First-principles data

[r2SCAN+rVV10] TiWZr2Te8 in P-1, point defect Sc_Zr, site fraction 1/6: substitution energy = -0.4 eV
[r2SCAN] V6Ga2C in I4/mmm: density of states within about 0.2 eV of the Fermi level = 0.790 states/eV per atom
[SG4] MoW4Nb in C2/m, (100) slab, slab thickness = 7.8 Å: density of states within about 0.2 eV of the Fermi level = 0.833 states/eV per atom
[HISS] NbPt2 in I4/mmm: density of states within about 0.2 eV of the Fermi level = 0.332 states/eV per atom, mean Fermi velocity = 6.188 10⁵ m/s
[HSE06] IrRuBaAs2, (100) film, roughly 8 Å in thickness, outermost Ru sites occupied by Rh: calculated band gap = 0.0 eV
[PBEsol] Mn5VNb4 in P4/mmm, (110) slab, slab thickness = 6.3 Å (remark: doubtful): work function = 4.6 eV
[PBEsol] MoTa, (001) film, ~11 Å thick ({110} of the parent cubic lattice), outermost Ta replaced by Ti: work function = 4.6 eV
[EAM (force field)] ZrTiPd in I4mm, (100) surface, 7.9 Å film: surface energy = 1.6 J/m²
[v2-sregTM] SrNiSiN in P4/nmm, (100) surface, 7.5 Å film: density of states within about 0.2 eV of the Fermi level = 0.273 states/eV per atom
[r2SCAN+rVV10] Sr4GeTeI2 in P2/m, neutral point defect I_i, 32 atoms per supercell, pure elements as reference: formation energy = -1.4 eV
[PBEsol] Sn2Pt2S7Te in Cm, neutral S vacancy (site 1 of 5), 24-atom cell, from the pure elements: formation energy = 1.7 eV
[optB88-vdW] Cu5NiPt2 in R3m, (11-20) slab, slab thickness = 3.9 Å: work function = 4.8 eV
[r2SCAN] V2Mn2O7 in P-1, neutral antisite vanadium on the manganese sublattice, 66 atoms per supercell, pure elements as reference: formation energy = -0.8 eV
[OFR2] RuIr2TaSi2 in I4mm (remark: doubtful: the average over energy may be far from the value at the Fermi level itself, and can even change the other way): density of states within about 0.4 eV of the Fermi level = 0.293 states/eV per atom
[MEAM (force field)] Pt8Fe in I4/mmm: lowest optical phonon at the zone centre (negative if imaginary) = 101.7 cm⁻¹
[PET-OMat-S (machine-learned potential)] Hg2ZnTe3 in P3m1, Li substituting for Hg (site 1 of 2), 1 in 8: substitution energy = -1.1 eV